First-principles data

crystal & symmetry & method & remark & result & observed \\
\hline
LaYO$_2$Cl$_2$ & No. 51 & r²SCAN & - & theoretical density 5.00 g/cc; E$_{compound}$ − E$_{competing}$ phases 21 meV/atom; cohesive energy per atom 6.16 eV/atom & - \\
Ti$_5$Ga$_3$ & No. 193 & r²SCAN & - & largest local moment 0.47 Bohr magnetons; J$_s$ 0.16 T; modulus of the electron spin polarization P(E$_F$) 44 %; E(lowest non-FM order) − E(FM) 8 meV per magnetic atom & - \\
NaMoClF$_3$ & No. 9 & HSE06 & - & calculated E$_{gap}$ 3.86 eV & - \\
NbWS$_4$ & No. 6 & r2SCAN+rVV10 & - & average volume per atom 18.7 Å3/atom & - \\
LiNO₃ & R-3c, No. 167 & r2SCANh & - & formation energy per atom -1.01 eV/atom & formation enthalpy -482 kJ/mol (298 K) \\
CsLaS2 & R-3m & r²SCAN & - & average volume per atom 32.9 Å3/atom & - \\
AgErS$_2$ & No. 109 & r²SCAN & 4f moments left out & magnetic moment 0.00 μB/atom & - \\
cubic perovskite RbPbF$_3$ & - & r²SCAN & - & magnetic moment 0.00 μB/atom & - \\